First-principles data

formula  method  remark  result
Σ19(331) Cu grain boundary with O at interstitial sites 1 and 2  r2SCAN (CP2K, on a learned potential's structure, mesh ang: 28, transmission mesh ang: 130)  -  area-specific resistance 0.659 fΩ m²
substitutional As on Ge site 6 of plane 4, with 2 Ge and 2 Si nearest neighbors, in wide sample 6 of an amorphous Ti0.50(Si,Ge)0.50 contact to Si0.5Ge0.5  r2SCAN (our DFT code, on VASP's structure)  -  segregation energy E_seg from the bulk -0.6 eV; electron Schottky barrier shift ΔφBn -0.430 eV
P for Si in plane 4 (site 3, with 4 Si as neighbours) at a contact of amorphous Co0.50Si0.50 on Si, sample 2  HSE06 (VASP, unrelaxed)  -  segregation energy E_seg from the bulk -0.6 eV; electron Schottky barrier shift ΔφBn -1.21 eV
Ge hopping along Si⁰-Si³⁺-O at a Si(110)/SiO2 interface, model D (entry 14: Si-Si 2.34 Å, Si-O-Si 127°) at -0.1% strain  HSE06 (CP2K, on a learned potential's structure, mesh: 2)  -  formation energy (reference: atom in c-Si) 3.78 eV
O* on the Ir(111)-supported Ru monolayer  the mean of r2SCAN and BEEF-vdW  -  O adsorption energy at 1/4 ML coverage -2.89 eV; E_ads(O) from 1/4 to 1/2 ML -2.31 eV; differential adsorption energy of oxygen on going from 1/2 to 1 monolayer -1.78 eV; work function at 1/4 ML relative to the clean surface 0.17 eV; surface-normal vibrational wavenumber of O at 1/4 ML 480 cm^-1; energy change on swapping the surface and subsurface layers under oxygen 0.19 eV per atom
P substituting for Si in the film (site 1, 2 Ti and 4 Si neighbors) of the amorphous Ti0.50Si0.50/Si contact (wide sample 4)  HSE06 + spin-orbit coupling  -  segregation energy E_seg from the bulk -1.07 eV; electron Schottky barrier shift ΔφBn -0.003 eV
O2 on a monolayer of Pt on Ir(111), with oxygen at 3/8 ML, beside the pair  r2SCAN (our DFT code)  -  E_act (O2 diss.) 0.83 eV; dissociative ΔE_ads of O2 0.65 eV; surface work function φ prior to O2 adsorption 6.17 eV
Ir Σ3(111) GB + N (interstitial, site 2)  LDA (VASP, on a learned potential's structure, mesh ang: 32)  -  segregation energy per defect -1.50 eV
Si hop along Si⁰–Si³⁺–O (entry 17, d(Si–Si) = 2.34 Å, ∠Si–O–Si = 129°) in model H of the SiO2/Si(110) interface at a strain of -3.0%  PET-MAD (a learned potential, repeats: 2x2x1)  -  energy change ΔE of the diffusion jump -0.02 eV
a Σ13(320) grain boundary in Mo, second form, with C in hole 1 and C in hole 2  HSE06 (our DFT code, on a learned potential's structure, mesh ang: 32)  -  segregation energy per defect -2.70 eV
the insertion of GaF into H3CH2Si-OH  r2SCAN (PySCF)  -  ΔrE 25.30 kJ mol⁻¹
boron dopant replacing silicon at site 2 of atomic plane 3 (coordinated by 4 Si) at the interface between silicon and amorphous Hf0.50Si0.50, sample 1  r2SCAN  -  volume expansion caused by the dopant -11.3 Å3; energy remaining after the dopant is removed 0.0012 eV; absolute residual ΔV after dopant removal 0.21 Å3
phosphorus incorporated on the silicon site surrounded by 3 Ti, 2 Ge and 1 Si (plane 1, site 1) in sample 3 of Si0.5Ge0.5 contacted with amorphous Ti0.62(Si,Ge)0.38  r2SCAN (VASP, unrelaxed)  -  segregation energy E_seg from the bulk -1.22 eV; electron Schottky barrier shift ΔφBn -0.176 eV
Ga hopping along O-Si⁴⁺-O at a Si(110)/SiO2 interface, model E (around 18: Si-O-Si 146° and 124°) with charge +1  HSE06  -  formation energy referenced to the atom in crystalline Si and the host in the same charge state 2.32 eV
oxygen on W(110), after 4.6 L of O2 at 300 K  BEEF-vdW (VASP, hop ceiling: 0.2, runs: 64)  -  incremental adsorption energy per atom for the last O atoms -3.60 eV; average E_ads of O -3.83 eV
Σ3 (110) twist grain boundary in W with P at interstitial site 1  r2SCAN  -  excess volume Vex 0.606 angstrom; area-specific resistance 1.840 fΩ m²
+2%-strained yttrium (0001) surface with adsorbed O atoms  the mean of r2SCAN and BEEF-vdW  -  O adsorption energy at 1/4 ML coverage -6.46 eV; E_ads(O) from 1/4 to 1/2 ML -6.41 eV; energy change on swapping the surface and subsurface layers under oxygen 0.00 eV per atom
Σ11(113) CSL boundary in Ir decorated with Si in interstice 1 and B in each of interstices 2 and 3 (base cell ×2)  r2SCAN (CP2K, on a learned potential's structure)  -  area-specific resistance 1.067 fΩ m²
B hopping along Si²⁺-O-Si⁴⁺ at a Si(001)/SiO2 interface, model B (across 29: Si-O-Si 160°)  HSE06  -  formation energy (reference: atom in c-Si) 3.49 eV; energy change ΔE of the diffusion jump -0.01 eV; migration energy barrier 0 eV
oxygen on a monolayer of Mo on Rh on Ir(111) at +0.8% strain  HSE06 (our DFT code, free layers: 3, k points: 12, layers: 7)  -  O adsorption energy at 1/4 ML coverage -4.41 eV; work function at 1/4 ML relative to the clean surface -0.37 eV
(10-14) grain boundary in Ru with interstitial C at site 1  r2SCAN (our DFT code, on a learned potential's structure, transmission mesh ang: 130)  -  area-specific resistance 0.66 fΩ m²
substitutional boron impurity at the Si0.5Ge0.5/amorphous Ti0.50(Si,Ge)0.50 junction (sample 13, atomic plane 1, germanium site 3, adjacent to 3 titanium, 1 germanium and 1 silicon atoms)  HSE06 + spin-orbit coupling  -  segregation energy E_seg from the bulk 0.53 eV; electron Schottky barrier shift ΔφBn 0.077 eV
sample 4 of silicon contacted by amorphous Co0.50Si0.50 with the Si atom at site 3 of plane 1 (adjacent to 3 Co and 2 Si) replaced by C  HSE06 + spin-orbit coupling  -  segregation energy E_seg from the bulk 0.78 eV; electron Schottky barrier shift ΔφBn 0.260 eV
AlCl + H3Si–NH2 insertion reaction  CCSD(T) (Psi4, basis: cc-pV(T+d)Z)  -  insertion barrier relative to separated reactants 63.40 kJ mol⁻¹
Σ9(221) copper grain boundary with carbon in interstice 1 and oxygen substituted at the spacious site  r2SCAN (VASP, on a learned potential's structure, cutoff ev: 450, mesh ang: 32)  -  segregation energy per defect -0.88 eV; γGB -0.6 J m-2
As for Si in plane 3 (site 4, with 4 Si as neighbours) at a contact of amorphous Ti0.50Si0.50 on Si, sample 26  r2SCAN (our DFT code, unrelaxed, cells: 4)  -  segregation energy E_seg from the bulk -0.25 eV; electron Schottky barrier shift ΔφBn -0.303 eV
O/Co/Ni/Co(0001) at -2.5% strain  BEEF-vdW (Quantum ESPRESSO, free layers: 2, k points: 12, layers: 4)  -  differential adsorption energy of oxygen on going from 1/2 to 1 monolayer -0.6 eV
phosphorus dopant replacing silicon at site 2 of atomic plane 2 (coordinated by 4 Si) at the interface between silicon and amorphous Ni0.50Si0.50, sample 2  HSE06 + spin-orbit coupling  -  segregation energy E_seg from the bulk -0.79 eV; electron Schottky barrier shift ΔφBn -0.450 eV
oxygen on Pt(111), after 1 L of O2 at 450 K  kinetic Monte Carlo on the mean of r2SCAN and BEEF-vdW  a saddle wasn't confirmed  θO 0.00 ML
CH2CHF leaving F3Si-CH2CHF2  CCSD(T) (PySCF, basis: def2-TZVPD)  -  energy barrier 1.410 eV
chemisorbed O on 1 ML Fe/Co(0001) strained by +5%  the mean of r2SCAN and BEEF-vdW  -  O adsorption energy at 1/4 ML coverage -3.83 eV; energy change on swapping the surface and subsurface layers under oxygen 0.20 eV per atom
C-on-Ge substitutional defect with 5 Ti and 1 Ge neighbours in the amorphous Ti0.50(Si,Ge)0.50 overlayer on Si0.5Ge0.5 (contact sample 13, site 1)  r2SCAN (our DFT code, on VASP's structure, force limit: 0.1, k points: 4)  -  segregation energy E_seg from the bulk -0.86 eV; electron Schottky barrier shift ΔφBn 0.220 eV